[r2SCAN] LaIrAl4 (space group Pmma, #51), iridium-193 Mössbauer spectra: Mössbauer quadrupole splitting of iridium = -1.77 mm/s, electric field gradient V_zz at Ir = -11.5 ×10²¹ V/m², iridium electric field gradient (EFG) asymmetry parameter = 0.07
[r2SCAN] Ti6Fe5Ir (space group Immm, #71), iridium-193 Mössbauer spectra: Mössbauer quadrupole splitting of iridium = 0.33 mm/s, electric field gradient V_zz at Ir = 2.05 ×10²¹ V/m², iridium electric field gradient (EFG) asymmetry parameter = 0.60
[r2SCAN+rVV10] C10H9AuBrNS (space group P-1), 197Au Mössbauer spectrum: Mössbauer quadrupole splitting of gold = -6.67 mm/s, electric field gradient V_zz at Au = -62.9 ×10²¹ V/m², gold electric field gradient (EFG) asymmetry parameter = 0.05
[r2SCAN] Sc2AuGa2 (space group P4/mbm, #127), gold-197 Mössbauer spectra: Mössbauer quadrupole splitting of gold = 0.67 mm/s, electric field gradient V_zz at Au = 6.34 ×10²¹ V/m², gold electric field gradient (EFG) asymmetry parameter = 0.00
[r2SCAN+rVV10] BaGdAuSe2S (space group Cmcm, #63), gold-197 Mössbauer spectra: Mössbauer quadrupole splitting of gold = -0.62 mm/s, electric field gradient V_zz at Au = -5.52 ×10²¹ V/m², gold electric field gradient (EFG) asymmetry parameter = 0.58
[r2SCAN] V12AuGe3 (space group Pmmm), 197Au Mössbauer spectrum: Mössbauer quadrupole splitting of gold = -0.40 mm/s, electric field gradient V_zz at Au = -3.66 ×10²¹ V/m², gold electric field gradient (EFG) asymmetry parameter = 0.43
[r2SCAN] YAuZn2Al (space group Imm2, #44), gold-197 Mössbauer spectra: Mössbauer quadrupole splitting of gold = -0.71 mm/s, electric field gradient V_zz at Au = -6.21 ×10²¹ V/m², gold electric field gradient (EFG) asymmetry parameter = 0.73
[r2SCAN] YIrAsO (space group P4/nmm), 193Ir Mössbauer spectrum: Mössbauer quadrupole splitting of iridium = 1.00 mm/s, electric field gradient V_zz at Ir = 6.48 ×10²¹ V/m², iridium electric field gradient (EFG) asymmetry parameter = 0.00